Simulation summary

r2SCAN+rVV10 run on (2×1)-reconstructed Si0.5Ge0.5(100) surface with each dimer atom terminated by one hydrogen atom, etch step (*Ge)2(*GeH)SiF + HF(g) + H2O(g) → (*Ge)(*GeH)SiF2 + *GeH + H2O(g) (HF breaking the Si-Ge back bond, with H2O as the proton's relay), attack on the 2.39 Å bond of the Si with pre-reaction bonds to F (1.61 Å) and Ge (2.38, 2.39, 2.45 Å), in a cell of 1.22 nm² (remark: one random arrangement of the alloy) finished: zero-point correction to the co-adsorption energy of both molecules before reaction = 0.18 eV, zero-point correction to the reaction energy (from the separated reactants to the separated products) = 0.01 eV